{"compound": "underdense amorphous InGaZnO4 of density 4.75 g/cm³", "system": "O atom (neighbours Zn at 1.84 Å (which has 4 O), In at 2.04 Å (5 O), In at 2.05 Å (5 O)), no defects, quench #1, broadening = 1 eV, energy calibrated to expt. ZnO peak", "method": "LAK with a full core hole on r2SCAN geometries", "remark": "such values missed their lab check; a learned potential made the glass", "onset of the O K-edge absorption (where the cross-section reaches 0.25 Mb) [eV]": 531.27, "centroid of the O K-edge absorption (over 528 to 548 eV) [eV]": 538.68, "peak energy of the O K-edge absorption (1st of 4 peaks) [eV]": 532.8, "peak energy of the O K-edge absorption (2nd of 4 peaks) [eV]": 535.0, "peak energy of the O K-edge absorption (3rd of 4 peaks) [eV]": 540.0, "peak energy of the O K-edge absorption (4th of 4 peaks) [eV]": 545.4}
{"compound": "In-Ga-Zn oxide (amorphous, 4:2:3 metal atomic ratio)", "system": "O atom (neighbours Ga at 1.89 Å (which has 4 O), Zn at 1.98 Å (4 O), Zn at 2.01 Å (4 O), Zn at 2.03 Å (5 O)), no defects, quench #2, broadening = 1 eV, energy calibrated to expt. ZnO peak", "method": "r2SCAN with a full core hole", "remark": "such values missed their lab check; a learned potential made the glass", "onset of the O K-edge absorption (where the cross-section reaches 0.25 Mb) [eV]": 532.50, "centroid of the O K-edge absorption (over 528 to 548 eV) [eV]": 538.56, "peak energy of the O K-edge absorption (1st of 2 peaks) [eV]": 534.8, "peak energy of the O K-edge absorption (2nd of 2 peaks) [eV]": 538.0}
{"compound": "In-Ga-Zn oxide (amorphous, 5:1:3 metal atomic ratio)", "system": "O atom (neighbours Ga at 1.90 Å (which has 5 O), Zn at 2.16 Å (4 O), In at 2.16 Å (5 O), Zn at 2.17 Å (5 O); 2.49 Å from the defect) at an O vacancy (charge +2; the missing O was bonded to 3 In and 1 Ga; nearest metals In at 2.3 Å, In at 2.3 Å, Ga at 2.5 Å, In at 2.6 Å and In at 3.4 Å), spectrum broadened by 1 eV, photon energies calibrated using the experimental ZnO peak", "method": "r2SCAN with a full core hole", "remark": "such values missed their lab check; a learned potential made the glass", "onset of the O K-edge absorption (where the cross-section reaches 0.25 Mb) [eV]": 531.62, "centroid of the O K-edge absorption (over 528 to 548 eV) [eV]": 538.46, "peak energy of the O K-edge absorption (1st of 3 peaks) [eV]": 534.2, "peak energy of the O K-edge absorption (2nd of 3 peaks) [eV]": 537.4, "peak energy of the O K-edge absorption (3rd of 3 peaks) [eV]": 541.5}
{"compound": "In-Ga-O in the amorphous phase (In:Ga at. ratio 3:1)", "system": "O atom (neighbours In at 2.11 Å (which has 4 O), In at 2.19 Å (6 O), In at 2.27 Å (6 O), In at 2.45 Å (5 O); 2.59 Å from the defect) at an O vacancy (charge +2; the missing O was bonded to 3 In; nearest metals In at 2.3 Å, In at 2.5 Å, In at 2.6 Å, In at 2.6 Å and Ga at 3.5 Å), spectrum broadened by 1 eV, photon energies calibrated using the experimental ZnO peak", "method": "r2SCAN with half a core hole", "remark": "such values missed their lab check; a learned potential made the glass", "onset of the O K-edge absorption (where the cross-section reaches 0.25 Mb) [eV]": 530.66, "centroid of the O K-edge absorption (over 528 to 548 eV) [eV]": 537.73, "peak energy of the O K-edge absorption (1st of 4 peaks) [eV]": 533.2, "peak energy of the O K-edge absorption (2nd of 4 peaks) [eV]": 536.9, "peak energy of the O K-edge absorption (3rd of 4 peaks) [eV]": 538.6, "peak energy of the O K-edge absorption (4th of 4 peaks) [eV]": 545.0}
{"compound": "amorphous In-Ga-Zn oxide (In:Ga:Zn = 5:1:6)", "system": "O atom (neighbours Zn at 1.96 Å (which has 5 O), Zn at 2.05 Å (4 O), In at 2.16 Å (6 O), In at 2.24 Å (5 O)), defect-free, quenched sample 1, 1 eV broadening, energy scale calibrated to ZnO's measured peak", "method": "r2SCAN with half a core hole", "remark": "such values missed their lab check; a learned potential made the glass", "onset of the O K-edge absorption (where the cross-section reaches 0.25 Mb) [eV]": 531.24, "centroid of the O K-edge absorption (over 528 to 548 eV) [eV]": 538.67, "peak energy of the O K-edge absorption (1st of 3 peaks) [eV]": 533.9, "peak energy of the O K-edge absorption (2nd of 3 peaks) [eV]": 538.2, "peak energy of the O K-edge absorption (3rd of 3 peaks) [eV]": 545.5}
{"compound": "In-Zn-O in the amorphous phase (In:Zn at. ratio 1:1)", "system": "O atom (neighbours Zn at 1.91 Å (which has 4 O), In at 2.15 Å (5 O), In at 2.19 Å (6 O), In at 2.20 Å (6 O)), no defects, quench #3, broadening = 1 eV, energy calibrated to expt. ZnO peak", "method": "r2SCAN with a full core hole", "remark": "such values missed their lab check; a learned potential made the glass", "onset of the O K-edge absorption (where the cross-section reaches 0.25 Mb) [eV]": 531.91, "centroid of the O K-edge absorption (over 528 to 548 eV) [eV]": 538.31, "peak energy of the O K-edge absorption (1st of 2 peaks) [eV]": 533.4, "peak energy of the O K-edge absorption (2nd of 2 peaks) [eV]": 539.6}
{"compound": "In-Ga-Zn oxide (amorphous, 1:1:4 metal atomic ratio)", "system": "O atom (neighbours Zn at 1.97 Å (which has 4 O), Ga at 1.98 Å (5 O), Zn at 2.01 Å (4 O), Zn at 2.05 Å (4 O)), no defects, quench #2, broadening = 1 eV, energy calibrated to expt. ZnO peak", "method": "LAK with a full core hole on r2SCAN geometries", "remark": "such values missed their lab check; a learned potential made the glass", "onset of the O K-edge absorption (where the cross-section reaches 0.25 Mb) [eV]": 532.12, "centroid of the O K-edge absorption (over 528 to 548 eV) [eV]": 538.70, "peak energy of the O K-edge absorption (1st of 3 peaks) [eV]": 534.5, "peak energy of the O K-edge absorption (2nd of 3 peaks) [eV]": 537.8, "peak energy of the O K-edge absorption (3rd of 3 peaks) [eV]": 540.2}
{"compound": "amorphous In-Ga-Zn oxide (In:Ga:Zn = 1:1:2)", "system": "O atom (neighbours Zn at 1.88 Å (which has 3 O), Zn at 2.09 Å (4 O), In at 2.13 Å (5 O), In at 2.26 Å (6 O); 2.23 Å from the defect) at an O vacancy (charge +2; the missing O was bonded to 1 Ga and 2 Zn; nearest metals Zn at 1.9 Å, Zn at 2.1 Å, Ga at 2.6 Å, Ga at 3.1 Å and Zn at 3.2 Å), 1 eV broadening, energy scale calibrated to ZnO's measured peak", "method": "LAK with a full core hole on r2SCAN geometries", "remark": "such values missed their lab check; a learned potential made the glass", "onset of the O K-edge absorption (where the cross-section reaches 0.25 Mb) [eV]": 531.28, "centroid of the O K-edge absorption (over 528 to 548 eV) [eV]": 538.45, "peak energy of the O K-edge absorption (1st of 3 peaks) [eV]": 532.4, "peak energy of the O K-edge absorption (2nd of 3 peaks) [eV]": 537.1, "peak energy of the O K-edge absorption (3rd of 3 peaks) [eV]": 541.8}
{"compound": "In-Ga-Zn oxide (amorphous, 2:1:1 metal atomic ratio)", "system": "O atom (neighbours Ga at 1.84 Å (which has 4 O), Zn at 1.92 Å (4 O), In at 2.17 Å (6 O), In at 2.59 Å (5 O); 2.63 Å from the defect) at an O vacancy (charge 0; the missing O was bonded to 2 In and 1 Ga; nearest metals In at 1.6 Å, In at 1.8 Å, In at 2.7 Å, Ga at 2.8 Å and Ga at 3.4 Å), spectrum broadened by 1 eV, photon energies calibrated using the experimental ZnO peak", "method": "LAK with a full core hole on r2SCAN geometries", "remark": "such values missed their lab check; a learned potential made the glass", "onset of the O K-edge absorption (where the cross-section reaches 0.25 Mb) [eV]": 531.66, "centroid of the O K-edge absorption (over 528 to 548 eV) [eV]": 538.59, "peak energy of the O K-edge absorption (1st of 3 peaks) [eV]": 533.5, "peak energy of the O K-edge absorption (2nd of 3 peaks) [eV]": 535.8, "peak energy of the O K-edge absorption (3rd of 3 peaks) [eV]": 543.4}
{"compound": "In-Ga-Zn oxide (amorphous, 4:1:1 metal atomic ratio)", "system": "O atom (of a hydroxyl; neighbours In at 2.07 Å (which has 5 O), In at 2.16 Å (6 O); H at 0.999 Å; 1.0 Å from the defect) at interstitial H (charge +1; as a hydroxyl; nearest metals In at 2.7 Å, In at 2.8 Å, In at 2.9 Å, In at 3.0 Å and In at 3.1 Å), spectrum broadened by 1 eV, photon energies calibrated using the experimental ZnO peak", "method": "r2SCAN with half a core hole", "remark": "such values missed their lab check; a learned potential made the glass; includes a lasting rearrangement of the glass", "onset of the O K-edge absorption (where the cross-section reaches 0.25 Mb) [eV]": 533.26, "centroid of the O K-edge absorption (over 528 to 548 eV) [eV]": 539.92, "peak energy of the O K-edge absorption (1st of 3 peaks) [eV]": 534.8, "peak energy of the O K-edge absorption (2nd of 3 peaks) [eV]": 537.8, "peak energy of the O K-edge absorption (3rd of 3 peaks) [eV]": 540.7}
{"compound": "In-Zn-O in the amorphous phase (In:Zn at. ratio 1:3)", "system": "O atom (of those within 4 Å) whose 1s level changes most at an O vacancy (charge 0)", "method": "LAK with a full core hole on r2SCAN geometries", "remark": "such values missed their lab check; a learned potential made the glass; most sites may ionize in a larger cell; some sites aren't minima in HSE06; some sites include a lasting rearrangement of the glass", "onset of the O K-edge absorption (where the cross-section reaches 0.25 Mb, with 1 eV broadening, calibrated to ZnO's measured peak, mean over the 3 sites where it's bonded to 4 Zn) [eV]": 531.95, "centroid of the O K-edge absorption (over 528 to 548 eV, with 1 eV broadening, calibrated to ZnO's measured peak, mean over 16 sites) [eV]": 538.39, "centroid of the O K-edge absorption (over 528 to 548 eV, with 1 eV broadening, calibrated to ZnO's measured peak, lowest of 16 sites) [eV]": 537.86, "centroid of the O K-edge absorption (over 528 to 548 eV, with 1 eV broadening, calibrated to ZnO's measured peak, highest of 16 sites) [eV]": 538.88, "scatter (1σ) of the centroid of the O K-edge absorption (over 16 sites) [eV]": 0.30, "centroid of the O K-edge absorption (over 528 to 548 eV, with 1 eV broadening, calibrated to ZnO's measured peak, mean over the 3 sites where it's bonded to 3 In and 1 Zn) [eV]": 538.15}
{"compound": "amorphous In-Ga-Zn oxide (In:Ga:Zn = 1:3:2)", "system": "O atom (neighbours Ga at 1.96 Å (which has 5 O), Zn at 1.97 Å (4 O), Zn at 1.98 Å (5 O), Zn at 2.06 Å (4 O); 3.55 Å from the defect) at an O vacancy (charge 0; the missing O was bonded to 1 In, 1 Ga and 2 Zn; nearest metals Ga at 1.4 Å, Zn at 1.4 Å, In at 2.5 Å, Zn at 2.7 Å and Zn at 3.4 Å), 1 eV broadening, energy scale calibrated to ZnO's measured peak", "method": "r2SCAN with a full core hole", "remark": "such values missed their lab check; a learned potential made the glass", "onset of the O K-edge absorption (where the cross-section reaches 0.25 Mb) [eV]": 532.19, "centroid of the O K-edge absorption (over 528 to 548 eV) [eV]": 538.96, "peak energy of the O K-edge absorption (1st of 2 peaks) [eV]": 534.4, "peak energy of the O K-edge absorption (2nd of 2 peaks) [eV]": 540.3}
{"compound": "In-Ga-Zn oxide (amorphous, 3:1:2 metal atomic ratio)", "system": "O atom (neighbours Zn at 1.97 Å (which has 4 O), Zn at 1.99 Å (5 O), Zn at 2.00 Å (4 O), Ga at 2.04 Å (5 O)), no defects, quench #2, broadening = 1 eV, energy calibrated to expt. ZnO peak", "method": "r2SCAN with half a core hole", "remark": "such values missed their lab check; a learned potential made the glass", "onset of the O K-edge absorption (where the cross-section reaches 0.25 Mb) [eV]": 532.12, "centroid of the O K-edge absorption (over 528 to 548 eV) [eV]": 539.19, "peak energy of the O K-edge absorption (1st of 4 peaks) [eV]": 534.6, "peak energy of the O K-edge absorption (2nd of 4 peaks) [eV]": 536.8, "peak energy of the O K-edge absorption (3rd of 4 peaks) [eV]": 539.8, "peak energy of the O K-edge absorption (4th of 4 peaks) [eV]": 546.2}
{"compound": "non-crystalline Ga2O3", "system": "O atom (neighbours Ga at 1.85 Å (which has 4 O), Ga at 1.88 Å (4 O), Ga at 1.92 Å (4 O); 2.38 Å from the defect) at an O vacancy (charge +2; the missing O was bonded to 3 Ga; nearest metals Ga at 2.4 Å, Ga at 2.4 Å, Ga at 3.0 Å, Ga at 3.2 Å and Ga at 3.5 Å), spectrum broadened by 1 eV, photon energies calibrated using the experimental ZnO peak", "method": "LAK with a full core hole on r2SCAN geometries", "remark": "such values missed their lab check; a learned potential made the glass; includes a lasting rearrangement of the glass", "onset of the O K-edge absorption (where the cross-section reaches 0.25 Mb) [eV]": 532.87, "centroid of the O K-edge absorption (over 528 to 548 eV) [eV]": 538.82, "peak energy of the O K-edge absorption (1st of 3 peaks) [eV]": 535.0, "peak energy of the O K-edge absorption (2nd of 3 peaks) [eV]": 539.0, "peak energy of the O K-edge absorption (3rd of 3 peaks) [eV]": 545.0}
{"compound": "In-Ga-Zn oxide (amorphous, 2:1:2 metal atomic ratio)", "system": "O atom (of a hydroxyl; neighbours In at 2.12 Å (which has 6 O), Zn at 2.15 Å (5 O), In at 2.34 Å (6 O); H at 1.005 Å; 1.0 Å from the defect) at interstitial H (charge +1; as a hydroxyl; nearest metals In at 2.5 Å, In at 2.7 Å, In at 2.8 Å, Zn at 2.8 Å and In at 2.9 Å), spectrum broadened by 1 eV, photon energies calibrated using the experimental ZnO peak", "method": "r2SCAN with a full core hole", "remark": "such values missed their lab check; a learned potential made the glass; includes a lasting rearrangement of the glass", "onset of the O K-edge absorption (where the cross-section reaches 0.25 Mb) [eV]": 532.87, "centroid of the O K-edge absorption (over 528 to 548 eV) [eV]": 539.64, "peak energy of the O K-edge absorption (1st of 3 peaks) [eV]": 534.4, "peak energy of the O K-edge absorption (2nd of 3 peaks) [eV]": 536.7, "peak energy of the O K-edge absorption (3rd of 3 peaks) [eV]": 540.4}
{"compound": "non-crystalline In2O3", "system": "O atom (neighbours In at 2.11 Å (which has 5 O), In at 2.15 Å (5 O), In at 2.27 Å (6 O), In at 2.36 Å (6 O)), no defects, quench #1, broadening = 1 eV, energy calibrated to expt. ZnO peak", "method": "r2SCAN with half a core hole", "remark": "such values missed their lab check; a learned potential made the glass", "onset of the O K-edge absorption (where the cross-section reaches 0.25 Mb) [eV]": 531.29, "centroid of the O K-edge absorption (over 528 to 548 eV) [eV]": 538.16, "peak energy of the O K-edge absorption (1st of 3 peaks) [eV]": 533.2, "peak energy of the O K-edge absorption (2nd of 3 peaks) [eV]": 537.6, "peak energy of the O K-edge absorption (3rd of 3 peaks) [eV]": 542.9}